Calculated properties

r²SCAN-D4//ωB97X-D3(BJ) gives the exchange reaction HfF₄(g) + AlH₃(g) → HfHF₃(g) + AlH₂F(g) (remark: not checked against measurements) a heat of reaction ΔH at 298 K of 30.8 kJ mol⁻¹.
scalar-relativistic MP2 gives the cobalt–ruthenium neutral-atom pair in isolation (lowest electronic state found, relative to the separated-atom limit) (remark: not checked against measurements) a V(r = 0.3 Å) of 7667.6 eV, a V(r = 0.35 Å) of 5145.8 eV, a V(r = 0.4 Å) of 3573.0 eV, a V(r = 0.45 Å) of 2547.3 eV, a V(r = 0.5 Å) of 1867.9 eV and a V(r = 0.6 Å) of 1007.8 eV.
ωB97M-V//ωB97X-D3(BJ) gives the gas-phase dissociation SnH2(py)⁻ → SnH(py) + H⁻ (py: pyridine) (remark: not checked against measurements) an energy of dissociation at 0 K of 2.59 eV.
a mean-field microkinetic model on r²SCAN+rVV10//rev-vdW-DF2 (worse than guessing on published processes) gives thermal Mo ALD on Mo(110) with Mo((CH₃)₃CN)2Cl₂ as the precursor and then HCHO as the co-reactant (doses: 10 Pa for 2 s then 100 Pa for 10 s, with 5 s purges) (remark: this model missed its lab check; the model has no sink for the precursor's carbon, so any that stays limits growth; saturation is unsure, as dense layers rebuild the surface; no growth of Mo, with solid MoO2 favoured; that may be false, as this functional puts deposition too far uphill) a net number of Mo atoms deposited per unit area per cycle at 300 °C of 0.00 atoms/nm² and a net number of Mo atoms deposited per unit area per cycle at 400 °C of 0.00 atoms/nm².
harmonic transition-state theory on RPBE//rev-vdW-DF2 gives the reaction CH3C(C)(CH2)NH2* → CH3C(CH2)NH2* + C* on Mo/N-terminated β-Mo2N(001) a 200 °C forward rate constant, log10(k/s⁻¹) of 4.6, a 300 °C forward rate constant, log10(k/s⁻¹) of 6.2, a 400 °C forward rate constant, log10(k/s⁻¹) of 7.3 and a log10(k_rev/s⁻¹) at 300 °C, per site at unit coverages of 3.0.
ωB97M-V/C-PCM//B3LYP-D4 predicts that the hydrolysis of the Si-Si bond in Si(OH)₃-SiH₃ (a cluster model of silicon) in aqueous solution (1 further explicit water, in pure water, associative path) (remark: this method missed its lab check) has a Gibbs energy of activation at 25 °C taken as the largest increase from the reactants or any preceding minimum of 123.6 kJ mol⁻¹ and a log10(k_Eyring/s⁻¹) per bond at 25 °C in pure water of -8.9.
ωB97M-V//ωB97X-D3(BJ) predicts that the dissociation of gaseous TaF₂(OH)⁺ into TaF(OH) and F⁺ (remark: not checked against measurements; a ground state's spin is unsure) has an energy of dissociation at 0 K of 16.62 eV.
rev-vdW-DF2//r²SCAN+rVV10 predicts that the reaction MoOCl4 → MoOCl3* + Cl* at a full inhibitor layer of aniline (bound by aniline → C6H6N* + ½ H2; 4.5 per nm²) on bare TiN(100) (1.78 nm² cell) (remark: not checked against measurements; its electronic state is in doubt; other bonds change too) has a ΔE, separated reactants → adsorbed products of -0.58 eV.
transition-state theory with Eckart tunneling on ωB97M-V//ωB97X-D3(BJ) gives the gas-phase reaction of RhCl(PF₃)₂ with Si₂H₆ giving the oxidative-addition product Rh(SiH₃)₂Cl(PF₃)₂ (remark: this method missed its lab check on rates; in ωB97M-V at 300 °C it's limited by collisions, so only an upper bound; overstated, as the saddle lies below the reactants; may be far slower at low pressure) a log10(k_∞/cm³ molecule⁻¹ s⁻¹) at 100 °C of -9.5, a log10(k_∞/cm³ molecule⁻¹ s⁻¹) at 200 °C of -9.5, a log10(k_∞/cm³ molecule⁻¹ s⁻¹) at 300 °C of -9.4 and a log10(k_∞/cm³ molecule⁻¹ s⁻¹) at 400 °C of -9.5.
DFT-HSE06 gives Tc on Ga's site in β-Ga2O3 (C2/m) (on the Ga site with 4 O neighbours at a mean 1.84 Å, net spin 1 μB at charge +3 and 2 μB at charge +2, in a metastable form at charge +2) (remark: such values missed their lab check) a 0 K emission peak width (FWHM) for capture of a CBM electron by the +3 charge state of 0.56 eV.
r²SCAN ΔSCF on r²SCAN+rVV10 geometries predicts that a C atom (bonded to H, 2 C and Zr; one of 10 alike) of gaseous dichlorobis(cyclopentadienyl)zirconium (ZrCp2Cl2) (free molecule) (remark: its lab check passed, but lacked some of these elements) has a C 1s XPS binding energy on the vacuum scale with single-line experimental calibration of 290.52 eV, a C 1s BE shift from C with 4 bonded H neighbors in CH₄ vapor of -0.32 eV, an initial-state term of ΔE_B(C 1s) relative to C attached to 4 H in CH₄ gas of 1.35 eV and a final-state term of ΔBE(C 1s) vs. gas-phase CH₄ (reference C bonded to 4 H) of -1.67 eV.
LDA on r²SCAN+rVV10 geometries gives an unsupported (001) nanosheet comprising 6 cationic layers of orthorhombic Pca21-ZrO₂ (biaxially strained by +3%, positive and negative faces capped with OH⁻ and H⁺ respectively, 1 of each per 28 Å² cell, polar axis [001]) (remark: not checked against measurements; sensitive to the arrangement of H) a vacuum level offset ΔE_vac (positive polar face minus negative polar face) of 0.51 eV.
DFT-r2SCAN predicts that a Ga atom (bonded to 4 O; to 5 O without the defect; 2.24 Å from the defect) at an O vacancy holding one H (charge +1; as H on metal; the missing O was bonded to 1 In, 2 Ga and 1 Zn; nearest metals Ga at 2.0 Å, Ga at 2.2 Å, Zn at 2.2 Å, In at 2.6 Å and Ga at 2.9 Å) in non-crystalline In–Ga–Zn oxide with [In]:[Ga]:[Zn] = 2:3:1 (remark: not checked against measurements; a learned potential made the glass; includes a lasting rearrangement of the glass; without the cell's charged background, about 0.2 eV higher per unit of positive charge; with the core hole its sign may differ) has an initial-state Ga 1s core-level binding energy shift relative to the Ga average in the defect-free film of 0.73 eV and an initial-state contribution to the Ga 1s binding energy shift, referenced to the same atom with no defect present of 0.69 eV.
rev-vdW-DF2//r²SCAN+rVV10 gives the reaction [C6H6N]* + Hf(NMe2)4 → NMe2* + [C6H6N]Hf(NMe2)3 (Hf(NMe2)4 = tetrakis(dimethylamido)hafnium) at a full inhibitor layer of aniline (bound by aniline + OH* → C6H6N* + H2O; 2.7 per nm²) on amorphous MoO₃ with 4.1 OH/nm² (model of the native oxide on Mo) (1.46 nm² surface unit cell) (remark: not checked against measurements; a structure isn't fully relaxed; one patch of a glass that a learned potential made) a ΔE, separated reactants → adsorbed products of -0.67 eV.
PBE0-D3(BJ)//ωB97X-D3(BJ) gives the gas-phase reaction Ti(N(CH3)2)4 + C6H5OH → Ti(OC6H5)(N(CH3)2)3 + HN(CH3)2 (second reactant: a molecular model of a phenolic hydroxyl; surface modeled: an oxidised carbon mask, or a resist) (remark: not checked against measurements) a heat of reaction ΔH at 298 K of -73.4 kJ mol⁻¹.
DD-r²SCAN predicts that a vanadium atom occupying a hafnium lattice site in m-hafnium(IV) oxide (lowest-energy structure taken separately for each charge) (remark: the supercell may bias an open shell's anisotropy; not checked against measurements) has a slope of the defect formation energy versus biaxial strain in the (001) plane (tensile positive) for charge state 0 of 143 meV/% and a strain derivative of the defect formation energy under uniaxial tension along [100], charge state 0 of 41 meV/%.
rev-vdW-DF2 predicts that solid Al(iPr-amd)3 (molecular crystal, space group R3, 1 formula unit per primitive cell, hypothetical packing copied from the In analogue, an ordered model of a disordered crystal) has a mass density of 1.135 g cm⁻³, a lattice constant a of 15.540 Å, a lattice constant c of 9.462 Å and a lowest optic mode frequency at the Brillouin-zone centre of 55 1/cm.
PBE0-D3(BJ)//ωB97X-D3(BJ) predicts that the gas-phase dissociative electron attachment e⁻ + MoCp2Br → MoCp2⁻ + Br (remark: not checked against measurements) has a thermodynamic threshold (T = 0 K) of 2.45 eV.
r²SCAN+rVV10 gives hexagonal YAlO₃ with 4H stacking (fully optimized at 0 GPa) (remark: not checked against measurements; the 4H hexagonal cell's phonons weren't tested) an E − E_perovskite of 578.9 meV per formula unit.
HSE06 ΔSCF on r²SCAN geometries predicts that Va_{O}–Va_{O} in magnesium monoxide (MgO) (charge 0, atom: O with 6 Mg at 2.10 to 2.11 Å, 3.0 Å from the defect) (remark: such values missed their lab check) has an O 1s XPS chemical shift relative to the defect-free host of -0.11 eV.
r²SCAN on HSE06 geometries gives Hᵢ–Cᵢ in 4H-carborundum (4H polytype, charge 0, spin 1/2, about Cs symmetry, nucleus: Si with 4 C at 1.77 to 1.89 Å, 1.77 Å from the atom with the most spin) (remark: the isotropic part lacks core polarization) a ²⁹Si Fermi contact term of 32.7 MHz and an anisotropic ²⁹Si hyperfine constant b (A∥ = a + 2b) of 0.93 MHz.
r²SCAN+rVV10 gives the band of the rock of CH3 bonded to O (4 modes per cell) at the reacting site after the step Si-H* + Si(nPr)(OMe)3 → Si-Si(nPr)(OMe)2* + MeOH on Si(100)-(2×1), with one H on each dimer atom (1.2 nm² cell) (remark: not checked against measurements; this method's intensities are noisy on Si and Ge, and weak ones by twofold or more; the product may have lower forms) a per-cell infrared absorption intensity for light polarized normal to the surface of 2.1 km/mol.
optB88-vdW//rev-vdW-DF2 gives the elementary step SiH₃CH₃* + * → CH₃* + SiH₃* on Si-terminated Mo₃Si(110) (remark: the same calculation in rev-vdW-DF2 missed its lab check) a barrier height from the adsorbed reactant to the transition state of 0.96 eV and a transition-state level on the energy profile, with the gas-phase reactant as zero of -0.34 eV.
transition-state theory on optB88-vdW//r²SCAN+rVV10 gives the reaction [C4H8O]* + Mo(CO)6 → [C4H8O]Mo(CO)5* + CO at a full inhibitor layer of butanal (bound by butanal → C4H8O*; 0.9 per nm²) on amorphous Si₃N₄ with 4.3 NH₂ and 4.3 NH per 100 Å² of surface (1.16 nm² surface unit cell, gas-phase pressure of 10 Pa) (remark: not checked against measurements; a higher saddle may lie on the way; from a constrained structure, not a true saddle; its edge-sharing tetrahedra may be unusually reactive; one patch of a glass that a learned potential made; the slab has a lower form; with estimated vibrations) a log k (base 10, k in s⁻¹) for the surface reaction from the adsorbed state at 250 °C of -11.1.